DFT results

Ba$_{2}$GeAs$_{2}$ [P2$_{1}$/c, monoclinic] by r2SCAN+rVV10 => rms displacement along one axis at 298 K (Ba) 0.106 Å, rms displacement along one axis at 298 K (Ge) 0.102 Å, rms displacement along one axis at 298 K (As) 0.106 Å
BiMgO$_{2}$F [P4mm, tetragonal], p-type transport by r2SCAN + spin-orbit coupling => Seebeck coefficient at 600 K (doping 1e+18 per cm³) 830 μV/K, Seebeck coefficient at 600 K (doping 1e+19 per cm³) 631 μV/K, Seebeck coefficient at 600 K (doping 1e+20 per cm³) 434 μV/K, Seebeck coefficient at 600 K (doping 1e+21 per cm³) 242 μV/K
D03 Cu$_{3}$Al by DFT-r2SCAN => mean linear thermal expansion (100 K) 10.8 ppm/K, mean linear thermal expansion (200 K) 15.0 ppm/K, mean linear thermal expansion (300 K) 16.2 ppm/K, mean linear thermal expansion (400 K) 16.6 ppm/K, mean linear thermal expansion (500 K) 16.9 ppm/K, mean linear thermal expansion (700 K) 17.1 ppm/K
Sr$_{3}$B$_{2}$S$_{6}$ [C2/c, monoclinic], 600 K by DFT-r2SCAN => cubic forces at classical thermal displacements percent of harmonic 24, four phonon percent of heat carrying phonons scattering 14, tunnelling percent of conductivity 31